Calculated properties

otherwise H-saturated Si(001)(2×1) containing rebonded SB steps, reaction SiH2Cl2(g) → SiH2Cl* + Cl* (dissociative adsorption) at the two atoms of the upper terrace's last dimer (bare Si and bare Si), 4.73 nm² cell by HSE06-D3(BJ)//r²SCAN+rVV10 (remark: not checked against measurements) => adsorption energy before reaction (negative if bound) -0.44 eV, overall reaction energy, from the separated reactants to the product -2.45 eV